With PBEsol on r2SCAN+rVV10 geometries, we obtain for a freestanding ZrO2 membrane with (-111) faces and 6 cation layers, derived from the monoclinic P21/c polymorph (H2O-covered faces (2 per face), doped with 2 Gd on Zr sites and 1 O vacancy per 44 Å² cell, dopants one cation layer below the surface) (remark: not checked against measurements) an E_sol (from bixbyite Gd2O3, releasing m-ZrO2) of 0.360 eV per Gd.